{"compound": "RhPt3", "space_group": "Pm-3m", "system": "biaxially strained by +2.4% in the (001) plane", "method": "PET-OMat-S (machine-learned potential)", "strain energy [meV per atom]": 10.46, "half-trace of the in-plane stress tensor (compression negative) [GPa]": 4.351}
{"compound": "Sr6TaSe8", "space_group": "Fm-3m", "method": "SevenNet-0 (machine-learned potential)", "v_L (polycrystal) [km s⁻¹]": 3.426, "shear sound speed (polycrystalline) [km s⁻¹]": 1.888, "Debye characteristic temperature from elastic data [K]": 197.3}
{"compound": "C12H20CoN2O12", "space_group": "C2/m", "system": "pressure: 1 GPa", "method": "optB88-vdW", "largest atomic spin magnetic moment [Bohr magnetons]": 2.655}
{"compound": "CaAu2GeS2Se2", "space_group": "C2", "system": "+2.4% (100) biaxial strain, out-of-plane dimension fixed", "method": "r²SCAN+D3(BJ)", "calculated E_g [eV]": 1.33}
{"compound": "Co4CuAl3", "space_group": "P4mm", "method": "AM05", "net magnetic moment μ [μB/atom]": 0.58}
{"compound": "CuZrP2", "space_group": "P4/nmm", "system": "pressure: 1.5 GPa", "method": "r²SCAN+D3(BJ)-ATM", "electronic density of states near the Fermi level (within about 0.2 eV) [states/eV per atom]": 0.307}
{"compound": "MoPd8", "space_group": "I4/mmm", "system": "biaxially strained by +0.75% in the (001) plane", "method": "r2SCAN meta-GGA", "remark": "doubtful: the average over energy may be far from the value at the Fermi level itself, and can even change the other way", "electronic density of states near the Fermi level (within about 0.2 eV) [states/eV per atom]": 0.808}
{"compound": "Y2PdMn3Ga4", "space_group": "P-4m2", "method": "PBEsol+SOC", "electronic density of states near the Fermi level (within about 0.2 eV) [states/eV per atom]": 0.732, "largest atomic spin magnetic moment [Bohr magnetons]": 3.415, "magnitude of the largest atomic orbital magnetic moment [Bohr magnetons]": 0.014}
{"compound": "BaFe2Sb4O14", "space_group": "C2/c", "method": "HSE06 hybrid DFT", "net magnetic moment μ [μB/atom]": 0.38}
{"compound": "Zn2SnHfO6", "space_group": "R3", "method": "SevenNet-l3i5 (machine-learned potential)", "bulk modulus B_0 [GPa]": 164}
{"compound": "CuAuSn8", "space_group": "C222", "system": "biaxially strained by +1.6% in the (010) plane", "method": "SevenNet-l3i5 (machine-learned potential)", "volume [Å3/atom]": 25.8}
{"compound": "Li2HfF6", "space_group": "P-31m", "method": "r2SCAN meta-GGA", "bulk modulus B_0 [GPa]": 67}